DFT results

According to PET-MAD-S 1.6 (machine-learned potential), ScVSb (I4/mmm) has an elastic constant C44 of 37.61 GPa, a Poisson's ratio from the Hill-averaged bulk and shear moduli of 0.297, a longitudinal wave velocity of the polycrystalline aggregate of 4.805 km s⁻¹, a shear sound speed (polycrystalline) of 2.583 km s⁻¹ and a Debye temperature Θ_D from the average sound velocity of 318.3 K.

According to DFT-PBEsol, LaMn3O4 (Pm-3n) has an elastic constant C44 of 90.47 GPa, a largest on-site spin moment of 2.887 μ_B, a Poisson's ratio from the Hill-averaged bulk and shear moduli of 0.260, a longitudinal wave velocity of the polycrystalline aggregate of 5.546 km s⁻¹, a shear sound speed (polycrystalline) of 3.159 km s⁻¹ and a Debye temperature Θ_D from the average sound velocity of 463.3 K.

At the PET-OMat-S (machine-learned potential) level, MnPt₆In (P4/mmm) shows an elastic constant C44 of 70.56 GPa, a Poisson's ratio from the Hill-averaged bulk and shear moduli of 0.371, a longitudinal wave velocity of the polycrystalline aggregate of 3.816 km s⁻¹, a shear sound speed (polycrystalline) of 1.728 km s⁻¹ and a Debye temperature Θ_D from the average sound velocity of 230.9 K.

According to MACE-MPA-0 (machine-learned potential), Sc₃O (P6₃22) has an elastic constant C44 of 53.36 GPa, a Poisson's ratio from the Hill-averaged bulk and shear moduli of 0.265, a longitudinal wave velocity of the polycrystalline aggregate of 6.939 km s⁻¹, a shear sound speed (polycrystalline) of 3.921 km s⁻¹ and a Debye temperature Θ_D from the average sound velocity of 497.6 K.

At the MACE-MPA-0 (machine-learned potential) level, Hf₂PtNiGe₂ (R3m) shows an elastic constant C44 of 58.07 GPa, a Poisson's ratio from the Hill-averaged bulk and shear moduli of 0.330, a longitudinal wave velocity of the polycrystalline aggregate of 4.590 km s⁻¹, a shear sound speed (polycrystalline) of 2.313 km s⁻¹ and a Debye temperature Θ_D from the average sound velocity of 293.4 K.

At the Stillinger-Weber (force field) level, ordered Cd₀.₃₇₅Hg₀.₁₂₅Zn₀.₅Se (R3m) shows an elastic constant C44 of 22.40 GPa, a Poisson's ratio from the Hill-averaged bulk and shear moduli of 0.298, a longitudinal wave velocity of the polycrystalline aggregate of 4.057 km s⁻¹, a shear sound speed (polycrystalline) of 2.176 km s⁻¹ and a Debye temperature Θ_D from the average sound velocity of 247.0 K.

According to PET-OMat-S (machine-learned potential), KGeBi (P6₃mc) has an elastic constant C44 of 7.78 GPa, a Poisson's ratio from the Hill-averaged bulk and shear moduli of 0.295, a longitudinal wave velocity of the polycrystalline aggregate of 2.614 km s⁻¹, a shear sound speed (polycrystalline) of 1.409 km s⁻¹ and a Debye temperature Θ_D from the average sound velocity of 142.2 K.

At the PET-OMat-S (machine-learned potential) level, BiCsSe₂ (R3̄m) (keeping the SmCsSe₂ lattice) shows an elastic constant C44 of 17.53 GPa, a Poisson's ratio from the Hill-averaged bulk and shear moduli of 0.295, a longitudinal wave velocity of the polycrystalline aggregate of 2.977 km s⁻¹, a shear sound speed (polycrystalline) of 1.605 km s⁻¹ and a Debye temperature Θ_D from the average sound velocity of 163.9 K.